Simulation summary

When the reaction Si-O + HBr → Si-Br + H-O of one molecule with one Si-O bond in glassy SiO₂ (one site picked for a low-lying product, d(Si–O) = 1.62 Å, ∠Si–O–Si = 143°, attacked Si bound to 4 O, leaving O to 2 Si) is calculated with PBE0-D3(BJ) on r2SCAN+rVV10 geometries (remark: the same calculation in r2SCAN+rVV10 missed its lab check on reaction energies; a learned potential made the glass), the ΔE_rxn (vs. free molecule + empty glass, negative = favourable) is -0.43 eV.
We ran HSE06 on r2SCAN geometries on an In atom (bonded to 5 O; to 6 O without the defect; 3.04 Å from the defect) at an O vacancy (charge +2; the missing O was bonded to 2 In, 1 Ga and 1 Zn; nearest metals Ga at 2.2 Å, Zn at 2.4 Å, In at 2.4 Å, In at 3.0 Å and Zn at 3.4 Å) in non-crystalline InGaZnO₄ (remark: such values missed their lab check, which had only other elements; a learned potential made the glass; the sign means little, as η is near 1) and found that its ¹¹⁵In NMR quadrupolar coupling parameter C_Q is 345 MHz.
We ran r2SCAN with HSE06 band edges on lanthanum on the germanium site (La_Ge) in GeSi₃ in P4̄m2 (atomically ordered alloy) (remark: a charge may not be stable; unreliable, as a larger cell changes the relaxation energy greatly; this method missed its lab check on levels) and found that its mean energy of the phonons coupled to hole capture by a centre of charge -1 is 26 meV.
We ran transition-state theory on rev-vdW-DF2//r2SCAN+rVV10 on the reaction O-H* + Ti(OiPr)4 → O-Ti(OiPr)3* + iPrOH (first ligand exchange) on amorphous HfO₂ surface with an OH density of 6.7 nm⁻² (1.19 nm² surface cell) (remark: r2SCAN+rVV10 missed its lab check on barriers; crowded by its periodic images; one patch of a glass that a learned potential made; the products lie above the transition state) and found that its log10 of the rate coefficient in s⁻¹ for crossing the barrier out of the adsorbed state at 100 °C is 8.3, its log10 of the rate coefficient in s⁻¹ for crossing the barrier out of the adsorbed state at 200 °C is 9.1, its log10 of the rate coefficient in s⁻¹ for crossing the barrier out of the adsorbed state at 300 °C is 9.6 and its log10 of the rate coefficient in s⁻¹ for crossing the barrier out of the adsorbed state at 400 °C is 10.0.
When an O atom (bonded to 3 In and 1 Zn at 2.12 to 2.32 Å) in amorphous indium-zinc oxide (1:1 In:Zn) (quenched, defect-free, sample ID 4) is calculated with r2SCAN (remark: such values missed their lab check; a learned potential made the glass), the C_Q (e²qQ/h) of ¹⁷O is 2.98 MHz and the η (EFG) is 0.63.
When Mo-doped stepped Ru(101̄5) (one dopant atom on the Ru site 3.9 Å below the surface) is calculated with rev-vdW-DF2, the h_Mo above the clean-surface top atomic plane is -3.86 angstrom, the Δr(Mo) relative to the lattice site is 0.02 angstrom, the shortest Mo–Ru distance is 2.66 angstrom, the net charge on molybdenum (Bader partitioning) is 0.76 e and the maximum atomic displacement d_max in the host is 0.03 angstrom.
We ran RPBE//rev-vdW-DF2 on the reaction Si2* → 2 Si* on Si-terminated PtSi(011) (axes b < a < c) and found that its forward barrier E_a,fwd, referenced to the adsorbed reactant is 0.52 eV.
When sodium on the boron site (Na_B) in BN in F4̄3m ([defect] = 1×10²⁰ cm⁻³, q = -2, ignoring scattering from mobile carriers) is calculated with PBEsol (partly with r2SCAN force constants) + T-matrix and Boltzmann transport (remark: the same calculation in r2SCAN missed its lab check on dopants that give free carriers), the mean phonon-defect scattering rate at 3 THz (mass perturbation only) is 0.023 ns⁻¹, the mean phonon-defect scattering rate at 4 THz (mass perturbation only) is 0.078 ns⁻¹, the mean phonon-defect scattering rate at 6 THz (mass perturbation only) is 0.48 ns⁻¹, the mean phonon-defect scattering rate at 8 THz (mass perturbation only) is 2.0 ns⁻¹, the mean phonon-defect scattering rate at 12 THz (mass perturbation only) is 25 ns⁻¹ and the mean phonon-defect scattering rate at 16 THz (mass perturbation only) is 56 ns⁻¹.
When an O vacancy holding one H in amorphous In-Ga-Zn oxide (In:Ga:Zn = 1:2:1) (24 sampled sites that can trap electrons, Fermi level at the conduction band minimum) is calculated with r2SCAN (remark: a learned potential made the glass; not checked against measurements), the share of sites most stable in charge state +1 is 96 % and the share of sites most stable in charge state -1 is 4 %.
When TiRuGe in Ima2 (r2SCAN structure, axes c < a < b) is calculated with r2SCAN, the specific Sharvin conductance, (111) plane is 0.193 ×10¹⁵ S/m².
We ran HSE06 on r2SCAN geometries on an O atom (neighbours Ga at 1.82 Å (which has 3 O), Zn at 1.94 Å (4 O), In at 2.14 Å (6 O); 2.84 Å from the defect) at an O vacancy (charge +1; the missing O was bonded to 3 Ga; nearest metals Ga at 1.7 Å, Ga at 2.0 Å, Ga at 2.1 Å, Ga at 2.8 Å and Ga at 3.4 Å) in In-Ga-Zn oxide (amorphous, 1:4:1 metal atomic ratio) (remark: a learned potential made the glass; this form is never the stable one in HSE06) and found that its s contribution to the local spin moment in the PAW sphere is 0.006 electrons and its p-electron spin moment of the atom within its PAW sphere is 0.047 electrons.
We ran LAK on r2SCAN geometries on an O atom (bonded to 3 In and 1 Ga; 3.02 Å from the defect) at interstitial H (charge -1; as a hydroxyl; nearest metals Zn at 2.5 Å, In at 2.5 Å, In at 2.5 Å, In at 2.7 Å and Zn at 2.9 Å) in In-Ga-Zn oxide (amorphous, 4:2:3 metal atomic ratio) (remark: such values missed their lab check; a learned potential made the glass; it may ionize in a larger cell; metals trap two of the electrons, and in HSE06 such forms are almost never as stable as charge +1) and found that its C_Q (e²qQ/h) of ¹⁷O is 2.00 MHz.
We ran r2SCAN+rVV10 on Si(OEt)4 adsorbed on bare anatase TiO2(101) (coverage 0.52 per nm², reacted: split into SiC6H15O3 (on O and Ti) and C2H5O (on Ti), 1 Si-O bond opened) (remark: not checked against measurements; other products may be lower) and found that its energy of reactive adsorption from the gas phase, negative for exothermic adsorption is -2.26 eV.
We ran r2SCAN+rVV10 on a slab model of the orthorhombic Pca21 ZrO₂ (010) surface (free-standing, 8 cation layers) (polar axis: c, adsorbed H₂O: 2 per face, cell area: 27 Å²) (remark: not checked against measurements; sensitive to the arrangement of H; the k-mesh can miss a band edge) and found that its VBM depth below the mean vacuum level of the two faces is 7.20 eV, its electron affinity averaged over both surfaces is 2.76 eV and its theoretical bandgap energy (counting any surface states) is 4.44 eV.
When interstitial Ni in diamond cubic Si in Fd-3m is calculated with HSE06 (remark: a lower state may be missing; a further charge may be stable; this method missed its lab check), the stable dopant charge state q (the only one) is 0.00 e.
When Cl at the Σ5 (310)[001] symmetric tilt grain boundary in fcc Cu (substituting for Cu, 1.24 solute atoms per nm²) is calculated with r2SCAN + Landauer transport (remark: this method missed its lab check on pure metals' clean boundaries), the change in specific resistance relative to the clean grain boundary is 0.165 fΩ m², the areal resistance is 0.318 fΩ m², the ⟨R⟩, average electron reflection probability is 26.7 % and the Landauer G/A is 0.8394 ×10¹⁵ S/m².
When CF2 adsorbed on GaN(0001), with NH2 on three in four of the top Ga atoms and NH3 on the rest (coverage 0.95 per nm², reacted: CHF2 (with H from the surface, on N)) is calculated with r2SCAN+rVV10 (remark: not checked against measurements; the slab has an unscreened polarization field; other products may be lower), the energy of reactive adsorption from the gas phase, negative for exothermic adsorption is -2.78 eV.
When the rupture of the Ge–H bond in GeH(GeH₃)₂-H (a cluster representing germanium) on reaction with OH⁻ in aqueous medium (direct reaction in 1 M etchant without forming an adduct, 3 extra explicit solvent waters) is calculated with LC-ωPBE-D3(BJ)/SMD//B3LYP-D4 (remark: this method missed its lab check; no saddle was found, so a constrained structure stands in for it), the free energy of TS1 (forming Ge-O, breaking Ge-H) relative to isolated reactants at 25 °C is 126.7 kJ/mol.
We ran PBEsol on the band of the O-H stretch of OH bonded to two Al (the higher in wavenumber of 2 such; 3 modes per cell) at the reacting site after the step O-H* + O-HfCl3* → (O)2HfCl2* + HCl (earlier: HfCl4 binds at O-H and loses Cl as HCl) on OH-terminated α-Al₂O₃(0001) with 15.3 bridging OH nm⁻² (cell area 1.4 nm²) (remark: not checked against measurements; the product may have lower forms) and found that its infrared intensity I_⊥ (per cell, field perpendicular to the surface plane) is 40 km/mol.
When the CoSi(100) slab with one Ag atom substituted at the Si site 0.6 Å below its Co/Si-terminated surface (silver relaxes away from the ideal site) is calculated with BEEF-vdW on rescaled rev-vdW-DF2 geometries (remark: the same calculation in rev-vdW-DF2 missed its lab check on pure metals), the energy of segregation from the corresponding site 4.4 Å deep to this site (negative if favorable) is -1.28 eV.
When the reaction Ru(chd)(CO)2* → Ru(chd)(CO)* + CO* on Ru/Si-terminated CsCl-type RuSi(110) (chd: 1,3-cyclohexadiene) is calculated with harmonic transition-state theory on optB88-vdW//rev-vdW-DF2 (remark: the same calculation in rev-vdW-DF2 missed its lab check on barriers), the log10 k_fwd (s⁻¹) at 200 °C is 10.8, the log10 k_fwd (s⁻¹) at 300 °C is 11.1, the log10 k_fwd (s⁻¹) at 400 °C is 11.3 and the log10 of the reverse reaction rate per site in s⁻¹ at unit coverages and 300 °C is 7.6.
When substitutional hydrogen on an oxygen site (H_O) in amorphous In₂O₃ (E_F − E_CBM = 0, vs. ½O₂ and ½H₂) is calculated with HSE06 (relaxed in HSE06) (remark: a learned potential made the glass; not checked against measurements), the site-to-site standard deviation of the formation energy in charge state +1 is 0.31 eV.
When the band of the Mo-N stretch of N bonded to Mo and Si (mixed with the Si-N stretch of N bonded to Mo and Si; one mode per cell) at the reacting site after the step N-MoCl4* + NH3 → N-MoCl3(NH2)* + HCl (earlier: MoCl5 binds at N-H and loses Cl as HCl; one surface proton had also moved) on NH₂/NH-terminated β-Si₃N₄(0001) (6.0 NH₂ nm⁻², 6.0 NH nm⁻²) (cell area 1.5 nm²) is calculated with PBEsol (remark: the product may have lower forms), the average length of the stretching bonds is 1.759 angstrom.
When the gas-phase reaction MoCl5(OSiMe3) → MoCl5 + OSiMe3 is calculated with PBE0-D3(BJ), the r(Mo-O), leaving ligand, reactant geometry is 1.787 angstrom, the total Wiberg-Mayer bond order to the leaving ligand is 1.20, the relaxed bond force constant k_relaxed for the bond that dissociates is 469 N/m, the Bader charge of the leaving ligand in the reactant is -0.25 e and the electronic bond dissociation energy without fragment relaxation is 370 kJ/mol.